r2SCANh gives hexagonal LaRhIn (P-62m, #189) a density of 8.53 g/cm³ and an energy above competing phases of 22 meV/atom. r2SCAN gives orthorhombic NaSn3P3 (Pmc2_1, #26) a density of 4.16 g/cm³, an energy above competing phases of 3 meV/atom and a cohesive energy of 3.21 eV/atom. r2SCAN+rVV10 predicts that cubic Ti3Sn (Pm-3m, #221) (NSP calculation) has a density of 6.13 g/cm³, a cohesive energy of 4.87 eV/atom and a states at Fermi level of 1.01 per eV per atom. In the lab, Ti3Sn (P63/mmc) shows a density of 6 g/cm³. r2SCAN gives cubic DyMg (Pm-3m, #221) a density of 5.70 g/cm³, an energy above competing phases of -14 meV/atom and a states at Fermi level of 1.27 per eV per atom.